Task: estimate the BEEF-vdW on rev-vdW-DF2 geometries result for an ordered monolayer of C6H6O (R-OH → RO* + H*, R = phenyl, H* on a surface anion) on bare wurtzite ZnO(10-10) (remark: this kind of calculation missed its lab check).
Answer: energetically most favorable coverage on a per-molecule basis (out of 2.39, 2.98 and 3.98) 2.98 molecules/nm²

Task: estimate the r2SCAN+rVV10 result for a neighbouring Hf_W + O_Se defect pair in a free-standing 2H-WSe2 monolayer (remark: such values missed their lab check).
Answer: trap level Et − Ev (1−/0) 0.56 eV, trap depth Ec − Et (1−/0) 1.14 eV, ε(0/-1) vs. vacuum -4.78 eV, trap level Et − Ev (2−/1−) 1.56 eV, trap depth Ec − Et (2−/1−) 0.15 eV and ε(-1/-2) vs. vacuum -3.79 eV